LAK on r2SCAN geometries gives an O atom (bonded to 1 In and 3 Zn; 3.95 Å from the defect) at an O vacancy (charge 0; the missing O was bonded to 1 Ga and 2 Zn; nearest metals Zn at 1.7 Å, Ga at 1.9 Å, Zn at 2.5 Å, Zn at 3.3 Å and Ga at 3.8 Å) in low-density amorphous InGaZnO4 (5.53 g/cm³) (remark: such values missed their lab check; a learned potential made the glass; it may ionize in a larger cell) an electric quadrupole coupling constant C_Q of the O-17 nucleus of 1.80 MHz.

r2SCAN ΔSCF on r2SCAN+rVV10 geometries predicts that a C atom (bonded to H and 2 C; one of 3 alike) of gaseous tris(acetylacetonato)rhodium (Rh(acac)3) (free molecule) (remark: its lab check passed, but lacked some of these elements) has a C 1s core ionization energy (vacuum-level reference, calibrated using one measured peak) of 289.22 eV, a shift in C 1s core ionisation energy relative to carbon attached to 4 H in CH4 gas of -1.62 eV, an initial-state part of BE(C 1s) − BE(1s of C bonded to 4 H in CH4 gas) of 0.09 eV and a C 1s core-level shift minus its initial-state part, relative to C bonded to 4 H in gas-phase CH4 of -1.71 eV.

rev-vdW-DF2 gives the band of the symmetric N-H stretch of weakly hydrogen-bonded NH2 bonded to Si (one mode per cell) at the reacting site after the step N-H* + SiMe3Cl → N-SiMe3* + HCl on β-Si3N4(0001) with 6.0 NH2/nm² and 6.0 NH/nm² (A_cell = 1.5 nm²) (remark: the product may have lower forms) a ⟨d⟩ of the stretching bonds of 1.019 Å.

DFT-HSE06 predicts that Y3Au2 (P4/mbm) (relaxed using the r2SCAN functional) has a Fermi velocity averaged over the Fermi surface of 2.44 ×10⁵ m/s.

rev-vdW-DF2 predicts that the Langmuir–Hinshelwood step cyclo[C(O)CH2CHCHCHCHCHCH](a) + O(a) → cyclo[C(O)CHCHCHCHCHCHCH](a) + OH(a) over Cu(111) (remark: not checked against measurements) has a reaction energy E_rxn, non-interacting separate adsorbates of -0.39 eV.

RPBE//rev-vdW-DF2 gives CO adsorbed on CO-covered Ru(0001) (initial coverage 5.9 per nm²) (lateral cell area: 1.02 nm²) (remark: the same calculation in rev-vdW-DF2 missed its lab check on clean surfaces) an adsorbate binding energy (negative = attractive) of -1.38 eV and an adsorption energy relative to that on the clean surface (positive = destabilized) of 0.26 eV.

PBEsol on rescaled r2SCAN geometries predicts that B_i migration in elemental rhodium (Fm-3m) (remark: the same calculation in r2SCAN missed its lab check on diffusivities) has a 3D migration energy barrier E_m without zero-point correction of 2.34 eV and an activation energy for three-dimensional migration including r2SCAN zero-point energy of 2.31 eV.

r2SCAN+rVV10 gives one Kr atom in amorphous Al2O3 (at one cell's bottleneck, in a ring of 6 Al and 6 O atoms, centred 1.17 Å from the nearest atom of the undisturbed glass, closest contact Kr to Al 2.39 Å, at the transition state) (remark: a learned potential made the glass; bonds of the glass change; a lower path may be missing) a highest harmonic normal-mode frequency of the gas species with the glass network fixed of 270 cm-1 and a harmonic vibrational frequency of the guest's 2nd highest mode with the glass atoms frozen of 160 cm-1.

r2SCAN on HSE06 geometries gives a Ca interstitial (Ca_i) in elemental silicon (charge +1, spin 1/2, about C3v symmetry, nucleus: Si with 4 Si at 2.31 to 2.51 Å and 1 Ca at 2.55 Å, 2.55 Å from the atom with the most spin) (remark: probably depends on the cell's size; the isotropic part lacks core polarization) a ²⁹Si isotropic hyperfine coupling constant of -109 MHz and a ²⁹Si dipolar hyperfine coupling T (A∥ = a_iso + 2T) of -2.87 MHz.

r2SCAN + spin-orbit coupling + Boltzmann transport with a constant mean free path gives Hf2Al3 (Fdd2) (r2SCAN-optimized geometry with lattice parameters c < a < b) (remark: the same calculation in r2SCAN missed its lab check) a low-field Hall coefficient R_0 for H ∥ a at T = 295 K of 4.53 ×10⁻¹⁰ m³/C, an ordinary R_H (B ∥ b, B → 0, 295 K) of 3.01 ×10⁻¹⁰ m³/C, an ordinary Hall coefficient R_0 in the low-field limit (T = 295 K, H ∥ c, negative for electrons) of 5.85 ×10⁻¹⁰ m³/C and an ordinary R_H at 295 K (low-field limit, directional average, negative if electron-like) of 4.46 ×10⁻¹⁰ m³/C.

transition-state theory on optB88-vdW//r2SCAN+rVV10 gives methoxo(methyl)bis(methylcyclopentadienyl)hafnium adsorbed on a full inhibitor layer of butanethiol (bound by BuSH → C4H9* + S* + ½ H2; 2.7 per nm²), less one molecule per cell, on clean tungsten (110) surface (1.48 nm² supercell, gas pressure 10 Pa) (remark: not checked against measurements; with estimated vibrations) a log10(θ) at adsorption-desorption equilibrium for the intact molecule, 250 °C, reactions ignored of -3.6.

r2SCAN on HSE06 geometries gives C on the O site (CO) in zinc monoxide (charge 0, spin 1, about C1 symmetry, nucleus: Zn with 3 O at 1.96 to 2.01 Å and 1 C at 2.01 Å, 2.01 Å from the atom with the most spin) (remark: the isotropic part lacks core polarization) an a_iso(⁶⁷Zn) of 19.3 MHz and an axial hyperfine parameter b(⁶⁷Zn) (where A∥ = a + 2b) of 5.13 MHz.

ωB97M-V//r2SCAN+rVV10 predicts that the etch reaction NiCl2(s) + dmpe(g) → NiCl2(dmpe)(g) (dmpe = 1,2-bis(dimethylphosphino)ethane) of crystalline NiCl2 (R-3m) (remark: only r2SCAN+rVV10 has a lab check's verdict; another spin state is close in energy) has an overall reaction energy, normalised to the number of atoms removed of 0.14 eV.

LDA on r2SCAN+rVV10 geometries predicts that the 180° domain wall on (010) in polar orthorhombic (Pca21) HfO2 (with the tetragonal pattern reversed and the polar layers in register, which is locally Pbca, strained across the polar axis by +1.5% along a and 0% along b) (remark: not checked against measurements) has a domain wall energy density of -30.2 mJ/m² and an E_m of the whole wall for one step, with O retained in its cation tetrahedron of 674.0 mJ/m².

DFT-r2SCAN predicts that an In atom (bonded to 5 O at 2.12 to 2.24 Å) in non-crystalline In-Zn oxide of metal composition In:Zn = 1:3 (defect-free, melt-quenched sample 4) (remark: such values missed their lab check, which had only other elements; a learned potential made the glass; the sign means little, as η is near 1) has a ¹¹⁵In nuclear quadrupole coupling constant (C_Q) of -158 MHz and an electric field gradient asymmetry parameter of 0.94.

ωB97M-V//r2SCAN+rVV10 gives the etch step *OH + *OH → *O + H2O(g) (H2O forming from OH and a neighbouring OH; once the site has reacted with 2 HF) on bare TiO2 anatase (101) (A = 1.16 nm² per surface cell) (remark: not checked against measurements; the initial surface may have a lower form) an activation energy barrier of 0.82 eV and an activation energy of the reverse reaction, measured from the adsorbed products of 0.42 eV.

r2SCAN on HSE06 geometries predicts that the H–O complex (H_i–O_N) in aluminium nitride (charge +1, spin 1/2, about Cs symmetry, nucleus: O with 4 Al at 1.93 to 1.98 Å, part of the defect, 2.32 Å from the atom with the most spin) (remark: this charge is never the stable one) has an e²qQ/h for ¹⁷O of 0.37 MHz and an atomic spin population (Voronoi partitioning) of 0.024 electrons.

LAK on r2SCAN+rVV10 geometries gives 2H-phase MoS2 (P63/mmc) with 2.08% P-for-S substitution (dopant concentration 7.7×10²⁰ cm⁻³) (non-SOC calculation, bulk layered phase, ordered array of charge-neutral dopants, undoped lattice constants from r2SCAN+rVV10) (remark: not checked against measurements) a rigid-band Fermi energy measured downward from the valence band edge of the dopant-free host at matched hole density of 0.386 eV and a Fermi-level density of states N(E_F) for the same number of holes in rigid host bands of 3.3e+21 per eV per cm³.

DFT-PBEsol gives rock-salt scandium monobismuthide (relaxed using the r2SCAN functional) (remark: without dispersion, so weakly bound layers or chains may lie too far apart) a ρ₀λ product (constant mean free path approximation) of 41.9 ×10⁻¹⁶ Ω m².

DFT-r2SCAN gives an In atom (bonded to 6 O at 2.06 to 2.32 Å) in amorphous In-Ga-Zn oxide (In:Ga:Zn = 3:1:2) (defect-free, quenched sample 7) (remark: such values missed their lab check, which had only other elements; a learned potential made the glass; the sign means little, as η is near 1) a ¹¹⁵In nuclear quadrupole coupling constant (C_Q) of 216 MHz and an electric field gradient asymmetry parameter of 0.97.

rev-vdW-DF2 predicts that NO/Mo(111) (lateral cell area: 1.2 nm²) (remark: the surface itself rearranges; at best metastable in rev-vdW-DF2; a forced packing, past saturation) has an average adsorption energy per adsorbate at a coverage of 17.5 nm⁻² (negative if bound) of -2.19 eV.

DFT-r2SCAN gives Ag replacing Cu at the (101)[010] STGB in θ-CuAl2 (solute coverage of one atom per 0.92 nm²) (remark: not checked against measurements; a lower structure of the clean boundary exists) an effect of solute on work of separation, per solute atom, Rice-Wang (positive = cohesion-enhancing, negative = embrittling), ground-state solute site on either fracture surface of -0.59 eV, a change in work of separation per unit area (solute at its most stable site on either fracture surface) of -0.10 J/m² and a surface segregation energy from a substitutional site in bulk CuAl2, solute at its most stable site on either fracture surface (negative if bound) of -0.81 eV.

rev-vdW-DF2 gives the reaction SiH2Cl* → SiH2* + Cl* on Si-terminated ZrSi2(021) (axes c < a < b) (remark: not checked against measurements) a reaction energy E_rxn, non-interacting separate adsorbates of -0.61 eV.

rev-vdW-DF2 on r2SCAN+rVV10 geometries gives one potassium atom on an unsupported InSe monolayer with one selenium vacancy on the upper side (remark: not checked against measurements) a through-sheet diffusion barrier from above, starting at the landing site of 2.85 eV and a crossing barrier from the lower face to the upper face, with the landed adatom as initial state of 3.10 eV.

B3LYP-D4/C-PCM with no outer waters gives [In(C2H4N4)(OH)(H2O)4]²⁺(aq) (octahedral, singlet, ligand bound by 1 ring N, protonated at ring N; ligand, in any protonation state: 3-amino-1,2,4-triazole) a highest harmonic vibrational frequency of 3805 cm-1.

r2SCAN molecular dynamics gives the recoil ejection of F from the surface of initially bare TiN(100), then modified (N replaced by 3 F: 1.4 per nm²) (6.491 eV F recoil perpendicular to and away from the surface, outermost site, 1 F–Ti surface bond, cell area 0.71 nm², 0 K, one run) (remark: the fragment may still share charge with the slab where its flight was stopped) a force pulling the F atom back toward the surface at 6.87 fs of 3.09 eV/Å, a force pulling the F atom back toward the surface at 14.75 fs of 2.31 eV/Å, a force pulling the F atom back toward the surface at 22.35 fs of 1.67 eV/Å, a force pulling the F atom back toward the surface at 32.77 fs of 0.97 eV/Å and a force pulling the F atom back toward the surface at 44.36 fs of 0.41 eV/Å.

DFT-PBEsol predicts that polar orthorhombic (Pca21) ZrO2 with S on 3.12% of the anion sites (no external stress, supercell composition Zr32O62S2) (remark: not checked against measurements) has an a lattice parameter of 5.287 Å, a b of 5.084 Å and a lattice constant c of 5.082 Å.

DD-r2SCAN gives As on the O site (AsO) in alpha-quartz silicon(IV) oxide (lowest formation energy configuration for each q) (remark: the supercell may bias an open shell's anisotropy; not checked against measurements) a minimum principal component of the elastic dipole tensor for q = 0 (positive = expansive) of 3.0 eV, an intermediate eigenvalue of the elastic dipole tensor in charge state 0 (positive for lattice expansion) of 5.2 eV and an elastic dipole tensor, max. principal value (q = 0, > 0 for expansion) of 14.0 eV.

rev-vdW-DF2 predicts that an adlayer of NO on Al/Ni-terminated NiAl(110) (0.94 nm² cell) (remark: not checked against measurements) has an average adsorption energy per adsorbate at a coverage of 1.1 nm⁻² (negative if bound) of -2.03 eV, an average adsorption energy per adsorbate at a coverage of 2.1 nm⁻² (negative if bound) of -1.94 eV, an average adsorption energy per adsorbate at a coverage of 4.3 nm⁻² (negative if bound) of -1.82 eV, an average adsorption energy per adsorbate at a coverage of 5.3 nm⁻² (negative if bound) of -1.75 eV, an average adsorption energy per adsorbate at a coverage of 13.8 nm⁻² (negative if bound) of -1.45 eV and an average adsorption energy per adsorbate at a coverage of 14.9 nm⁻² (negative if bound) of -1.36 eV.

DFT-HSE06 predicts that a Mg interstitial (Mg_i) in macedonite (lead(II) titanate) (remark: a lower state may be missing; this method missed its lab check on levels) has an emission bandwidth at 300 K for hole capture by a center of charge +1 of 0.65 eV.

r2SCAN-D4//ωB97X-D3(BJ) predicts that the gas-phase ion-pair formation e⁻ + CF3NO → CF3N⁺ (rearranged) + O⁻ + e⁻ (parent molecule: trifluoronitrosomethane) (remark: not checked against measurements) has a reaction threshold energy from thermochemistry at 0 K of 14.41 eV.

LAK gives LuOs3B2 (P6/mmm) (relaxed using the r2SCAN functional) a resistivity–mean free path product for transport along a, constant-λ approximation of 14.7 ×10⁻¹⁶ Ω m², a c-axis ρ₀λ figure of merit in the constant-mean-free-path approximation of 9.85 ×10⁻¹⁶ Ω m² and a resistivity-mean free path product ρλ in the constant-λ approximation (from the orientationally averaged conductivity) of 12.6 ×10⁻¹⁶ Ω m².